First-principles data

Task: estimate the SOGGA result for Cu2SiSeS2 in No. 9.
Answer: harmonic mean of the directional hole effective masses 0.397 mₑ